First-principles data

Q: What does r2SCAN give for Mg-site Hf in B1 MgO (charge +1, 1 unpaired electron)?
A: The Hf self-force constant along the softest principal axis is 24.1 eV/Å², the on-site IFC of Hf (intermediate axis) is 25.8 eV/Å² and the Hf self-force constant along the stiffest principal axis is 25.8 eV/Å².

Task: estimate the r2SCAN result for Be migration by the vacancy mechanism in NiAl (space group Pm-3m) (on Al's site, paired with a vacancy of Al) (remark: this method missed its lab check; an upper bound).
Answer: diffusion activation energy at constant vacancy concentration 2.11 eV

Q: What does r2SCAN give for the Li–vacancy pair moving on the Ca sublattice in fluorite CaF2 (path: the lowest for long-range travel, charge -3) (remark: the pair may not be bound; a rival form or path lies close; it may have changed its form; not checked against measurements)?
A: The activation energy for migration in the most favorable orientation, (001) biaxial strain of -2% is 1.596 eV.

Task: estimate the r2SCAN+rVV10 result for calcium-doped ZnS, rocksalt phase, doping level 25% of cation sites (stress-free, one quasi-random Zn36Ca12S48 cell).
Answer: average Bader charge of Zn 1.00 e, average Bader charge of Ca 1.50 e and average Bader charge of S -1.12 e

Q: What does r2SCAN give for cleavage fracture on (111) planes in AlAs (space group F-43m) (cut between atomic planes 2.46 Å apart, with Al outermost on one side and As on the other) (remark: on a k-mesh that may miss the band edges)?
A: The calculated Eg (rigid opening δ = 1.05 Å) is 0.80 eV, the calculated Eg (rigid opening δ = 1.4 Å) is 0.38 eV, the calculated Eg (rigid opening δ = 1.9 Å) is 0.00 eV, the calculated Eg (rigid opening δ = 2.6 Å) is 0.00 eV and the calculated Eg (rigid opening δ = 3.6 Å) is 0.00 eV.

Task: estimate the r2SCAN result for non-polar orthorhombic (Pbcn) HfO2 with La on 6.25% of the cation sites, compensating vacancies on 1.56% of the O sites and uncompensated vacancies on 1.56% of the O sites (stress-free, one quasi-random Hf30La2O62 cell) (remark: not checked against measurements).
Answer: shortest edge length of the pseudo-cubic unit cell 4.950 Å, intermediate pseudocubic lattice constant 5.242 Å and maximum pseudocubic lattice parameter 5.736 Å

Task: estimate the HSE06-D3(BJ)//r2SCAN+rVV10 result for the reaction O-InMe2* + H2Se → O-InMe(SeH)* + CH4 (co-reactant's ligand exchange; following O-H* + InMe3 → O-InMe2* + CH4; the grafted In is bonded to one O and one OH of the surface) on α-cristobalite SiO2(101) surface with 4.9 single silanol groups/nm² (1.63 nm² cell).
Answer: calculated E_LUMO − E_HOMO of the thin slab before the step (surface states counted) 5.89 eV, ε_HOMO of the starting slab relative to the vacuum level -7.14 eV, E_LUMO of the slab vs. vacuum (before the step) -1.25 eV, calculated thin-slab Eg at the TS including surface states 5.47 eV, calculated gap between the highest occupied and lowest unoccupied levels of the reacted thin slab (surface states included, any gaseous product removed) 5.41 eV and E_HOMO (slab, vs. vacuum, after reaction, any gas product removed) -6.97 eV

Task: estimate the HISS + one-dimensional multiphonon theory with HSE06 coupling result for interstitial W in monoclinic HfO2 (space group P21/c) (net spin 0 μB at charge +2 and 1 μB at charge +1) (remark: depends on where the coupling is taken; such values missed their lab check badly, and real capture can be far faster).
Answer: electron-capture cross section of the +2 charge state at 300 K, direct multiphonon process 8.7e-15 cm²